{"compound": "rhombohedral Tl₂AtBr", "space_group": "R-3m", "method": "r2SCAN shifted to the HSE06 gap + spin-orbit coupling", "calculated absorption onset energy minus bandgap [eV]": 0.18, "threshold energy for direct absorption of 10 per micrometer [eV]": 2.43, "α_dir(589 nm) [per μm]": 4.4, "ideal PCE at 0.5 μm absorber thickness (direct transitions only) [%]": 25.3}